Q: What does r2SCAN meta-GGA give for tetragonal Hf$_{2}$CoCuSn$_{2}$ (No. 112)?
A: The lattice thermal conductivity along the a axis at room temperature from the Boltzmann transport equation with r2SCAN is 11.46 W m-1 K-1, the lattice contribution to the thermal conductivity along b at room temperature (Boltzmann transport, r2SCAN meta-GGA) is 11.46 W m-1 K-1, the lattice contribution to the c-axis thermal conductivity at room temperature from Boltzmann transport theory at the r2SCAN level is 12.02 W m-1 K-1, the phonon mean free path at 50% cumulative lattice thermal conductivity at room temperature (BTE, r2SCAN) is 96.0 nm, the directionally averaged lattice thermal conductivity κ$_{l}$ at room temperature for a monoisotopic composition (Peierls–Boltzmann equation, r2SCAN) is 11.87 W m-1 K-1 and the relative weight of four-phonon processes in the scattering of heat-conducting phonons at room temperature (r2SCAN Boltzmann transport) is 2.6 %.

Task: estimate the r2SCAN meta-GGA result for tetragonal ordered Hf$_{0.5}$Zr$_{0.5}$O$_{2}$ (No. 115).
Answer: lattice thermal conductivity along the a axis at room temperature from the Boltzmann transport equation with r2SCAN 3.90 W m-1 K-1, lattice contribution to the thermal conductivity along b at room temperature (Boltzmann transport, r2SCAN meta-GGA) 3.90 W m-1 K-1, lattice contribution to the c-axis thermal conductivity at room temperature from Boltzmann transport theory at the r2SCAN level 2.96 W m-1 K-1, phonon mean free path at 50% cumulative lattice thermal conductivity at room temperature (BTE, r2SCAN) 1.5 nm, directionally averaged lattice thermal conductivity κ$_{l}$ at room temperature for a monoisotopic composition (Peierls–Boltzmann equation, r2SCAN) 3.59 W m-1 K-1 and relative weight of four-phonon processes in the scattering of heat-conducting phonons at room temperature (r2SCAN Boltzmann transport) 12.8 %

Q: What does r2SCAN meta-GGA give for LuCuO2 (Pnma)?
A: The lattice thermal conductivity along the a axis at room temperature from the Boltzmann transport equation with r2SCAN is 6.84 W m-1 K-1, the lattice contribution to the thermal conductivity along b at room temperature (Boltzmann transport, r2SCAN meta-GGA) is 5.39 W m-1 K-1, the lattice contribution to the c-axis thermal conductivity at room temperature from Boltzmann transport theory at the r2SCAN level is 9.88 W m-1 K-1, the phonon mean free path at 50% cumulative lattice thermal conductivity at room temperature (BTE, r2SCAN) is 51.8 nm, the directionally averaged lattice thermal conductivity κ$_{l}$ at room temperature for a monoisotopic composition (Peierls–Boltzmann equation, r2SCAN) is 7.43 W m-1 K-1 and the relative weight of four-phonon processes in the scattering of heat-conducting phonons at room temperature (r2SCAN Boltzmann transport) is 11.2 %.

Q: What does r2SCAN meta-GGA give for orthorhombic RhSnSbO$_{6}$ (No. 65)?
A: The lattice thermal conductivity along the a axis at room temperature from the Boltzmann transport equation with r2SCAN is 27.09 W m-1 K-1, the lattice contribution to the thermal conductivity along b at room temperature (Boltzmann transport, r2SCAN meta-GGA) is 33.81 W m-1 K-1, the lattice contribution to the c-axis thermal conductivity at room temperature from Boltzmann transport theory at the r2SCAN level is 43.21 W m-1 K-1, the phonon mean free path at 50% cumulative lattice thermal conductivity at room temperature (BTE, r2SCAN) is 91.5 nm, the directionally averaged lattice thermal conductivity κ$_{l}$ at room temperature for a monoisotopic composition (Peierls–Boltzmann equation, r2SCAN) is 35.66 W m-1 K-1 and the relative weight of four-phonon processes in the scattering of heat-conducting phonons at room temperature (r2SCAN Boltzmann transport) is 5.9 %.

Task: estimate the r2SCAN+rVV10 result for tetragonal GaPSe$_{4}$ (No. 112).
Answer: lattice thermal conductivity along the a axis at room temperature from the Boltzmann transport equation with r2SCAN 2.39 W m-1 K-1, lattice contribution to the thermal conductivity along b at room temperature (Boltzmann transport, r2SCAN meta-GGA) 2.39 W m-1 K-1, lattice contribution to the c-axis thermal conductivity at room temperature from Boltzmann transport theory at the r2SCAN level 0.59 W m-1 K-1, phonon mean free path at 50% cumulative lattice thermal conductivity at room temperature (BTE, r2SCAN) 9.6 nm, directionally averaged lattice thermal conductivity κ$_{l}$ at room temperature for a monoisotopic composition (Peierls–Boltzmann equation, r2SCAN) 1.86 W m-1 K-1 and relative weight of four-phonon processes in the scattering of heat-conducting phonons at room temperature (r2SCAN Boltzmann transport) 14.0 %

Q: What does r2SCAN+rVV10 give for BeGeSb2 (I-42d)?
A: The lattice thermal conductivity along the a axis at room temperature from the Boltzmann transport equation with r2SCAN is 38.13 W m-1 K-1, the lattice contribution to the thermal conductivity along b at room temperature (Boltzmann transport, r2SCAN meta-GGA) is 38.13 W m-1 K-1, the lattice contribution to the c-axis thermal conductivity at room temperature from Boltzmann transport theory at the r2SCAN level is 35.83 W m-1 K-1, the phonon mean free path at 50% cumulative lattice thermal conductivity at room temperature (BTE, r2SCAN) is 455.4 nm, the directionally averaged lattice thermal conductivity κ$_{l}$ at room temperature for a monoisotopic composition (Peierls–Boltzmann equation, r2SCAN) is 39.46 W m-1 K-1 and the relative weight of four-phonon processes in the scattering of heat-conducting phonons at room temperature (r2SCAN Boltzmann transport) is 9.6 %.

Task: estimate the r2SCAN+rVV10 result for triclinic CsTl$_{3}$Sn$_{4}$S$_{6}$ (No. 2).
Answer: lattice thermal conductivity along the a axis at room temperature from the Boltzmann transport equation with r2SCAN 0.37 W m-1 K-1, lattice contribution to the thermal conductivity along b at room temperature (Boltzmann transport, r2SCAN meta-GGA) 0.32 W m-1 K-1, lattice contribution to the c-axis thermal conductivity at room temperature from Boltzmann transport theory at the r2SCAN level 0.64 W m-1 K-1, phonon mean free path at 50% cumulative lattice thermal conductivity at room temperature (BTE, r2SCAN) 9.9 nm, directionally averaged lattice thermal conductivity κ$_{l}$ at room temperature for a monoisotopic composition (Peierls–Boltzmann equation, r2SCAN) 0.44 W m-1 K-1 and relative weight of four-phonon processes in the scattering of heat-conducting phonons at room temperature (r2SCAN Boltzmann transport) 12.8 %

Task: estimate the r2SCAN meta-GGA result for orthorhombic AgNbO$_{3}$ (No. 57).
Answer: lattice thermal conductivity along the a axis at room temperature from the Boltzmann transport equation with r2SCAN 2.13 W m-1 K-1, lattice contribution to the thermal conductivity along b at room temperature (Boltzmann transport, r2SCAN meta-GGA) 2.22 W m-1 K-1, lattice contribution to the c-axis thermal conductivity at room temperature from Boltzmann transport theory at the r2SCAN level 4.05 W m-1 K-1, phonon mean free path at 50% cumulative lattice thermal conductivity at room temperature (BTE, r2SCAN) 4.2 nm, directionally averaged lattice thermal conductivity κ$_{l}$ at room temperature for a monoisotopic composition (Peierls–Boltzmann equation, r2SCAN) 2.82 W m-1 K-1 and relative weight of four-phonon processes in the scattering of heat-conducting phonons at room temperature (r2SCAN Boltzmann transport) 11.9 %

Q: What does r2SCAN meta-GGA give for hexagonal WSi$_{2}$?
A: The lattice thermal conductivity along the a axis at room temperature from the Boltzmann transport equation with r2SCAN is 12.61 W m-1 K-1, the lattice contribution to the thermal conductivity along b at room temperature (Boltzmann transport, r2SCAN meta-GGA) is 12.61 W m-1 K-1, the lattice contribution to the c-axis thermal conductivity at room temperature from Boltzmann transport theory at the r2SCAN level is 17.89 W m-1 K-1, the phonon mean free path at 50% cumulative lattice thermal conductivity at room temperature (BTE, r2SCAN) is 72.6 nm, the directionally averaged lattice thermal conductivity κ$_{l}$ at room temperature for a monoisotopic composition (Peierls–Boltzmann equation, r2SCAN) is 14.61 W m-1 K-1 and the relative weight of four-phonon processes in the scattering of heat-conducting phonons at room temperature (r2SCAN Boltzmann transport) is 1.8 %.
Measurements on WSi2 (I4/mmm) find a thermal conductivity of 46.6 W/(m K) (293 K). Measurements on WSi2 (tetragonal, I4/mmm) find a thermal conductivity of 45 W/(m K).

Task: estimate the r2SCAN meta-GGA result for monoclinic AgGa$_{2}$Si$_{2}$As$_{5}$ (No. 4).
Answer: lattice thermal conductivity along the a axis at room temperature from the Boltzmann transport equation with r2SCAN 8.03 W m-1 K-1, lattice contribution to the thermal conductivity along b at room temperature (Boltzmann transport, r2SCAN meta-GGA) 9.80 W m-1 K-1, lattice contribution to the c-axis thermal conductivity at room temperature from Boltzmann transport theory at the r2SCAN level 7.94 W m-1 K-1, phonon mean free path at 50% cumulative lattice thermal conductivity at room temperature (BTE, r2SCAN) 351.6 nm, directionally averaged lattice thermal conductivity κ$_{l}$ at room temperature for a monoisotopic composition (Peierls–Boltzmann equation, r2SCAN) 8.64 W m-1 K-1 and relative weight of four-phonon processes in the scattering of heat-conducting phonons at room temperature (r2SCAN Boltzmann transport) 9.9 %

Q: What does r2SCAN meta-GGA give for trigonal YZr$_{2}$Co$_{2}$NiSb$_{3}$ (No. 156)?
A: The lattice thermal conductivity along the a axis at room temperature from the Boltzmann transport equation with r2SCAN is 10.89 W m-1 K-1, the lattice contribution to the thermal conductivity along b at room temperature (Boltzmann transport, r2SCAN meta-GGA) is 10.89 W m-1 K-1, the lattice contribution to the c-axis thermal conductivity at room temperature from Boltzmann transport theory at the r2SCAN level is 8.38 W m-1 K-1, the phonon mean free path at 50% cumulative lattice thermal conductivity at room temperature (BTE, r2SCAN) is 37.5 nm, the directionally averaged lattice thermal conductivity κ$_{l}$ at room temperature for a monoisotopic composition (Peierls–Boltzmann equation, r2SCAN) is 10.27 W m-1 K-1 and the relative weight of four-phonon processes in the scattering of heat-conducting phonons at room temperature (r2SCAN Boltzmann transport) is 4.6 %.

Task: estimate the r2SCAN meta-GGA result for tetragonal Pt$_{2}$TiO$_{6}$ (No. 136).
Answer: lattice thermal conductivity along the a axis at room temperature from the Boltzmann transport equation with r2SCAN 24.93 W m-1 K-1, lattice contribution to the thermal conductivity along b at room temperature (Boltzmann transport, r2SCAN meta-GGA) 24.93 W m-1 K-1, lattice contribution to the c-axis thermal conductivity at room temperature from Boltzmann transport theory at the r2SCAN level 32.72 W m-1 K-1, phonon mean free path at 50% cumulative lattice thermal conductivity at room temperature (BTE, r2SCAN) 82.3 nm, directionally averaged lattice thermal conductivity κ$_{l}$ at room temperature for a monoisotopic composition (Peierls–Boltzmann equation, r2SCAN) 27.83 W m-1 K-1 and relative weight of four-phonon processes in the scattering of heat-conducting phonons at room temperature (r2SCAN Boltzmann transport) 3.6 %

Q: What does r2SCAN+rVV10 give for cubic ordered CdTe$_{0.875}$Se$_{0.125}$ (No. 216)?
A: The lattice thermal conductivity along the a axis at room temperature from the Boltzmann transport equation with r2SCAN is 3.76 W m-1 K-1, the lattice contribution to the thermal conductivity along b at room temperature (Boltzmann transport, r2SCAN meta-GGA) is 3.76 W m-1 K-1, the lattice contribution to the c-axis thermal conductivity at room temperature from Boltzmann transport theory at the r2SCAN level is 3.76 W m-1 K-1, the phonon mean free path at 50% cumulative lattice thermal conductivity at room temperature (BTE, r2SCAN) is 112.2 nm, the directionally averaged lattice thermal conductivity κ$_{l}$ at room temperature for a monoisotopic composition (Peierls–Boltzmann equation, r2SCAN) is 3.81 W m-1 K-1 and the relative weight of four-phonon processes in the scattering of heat-conducting phonons at room temperature (r2SCAN Boltzmann transport) is 30.8 %.